First-principles data

According to r2SCAN+rVV10, RbTl₂CaCl₅ (Immm, no. 71) has a hole effective mass along the c axis of 0.41 m0, a hole effective mass along [100] of 2.8 m0 and a mh* (∥ b) of 3.0 m0.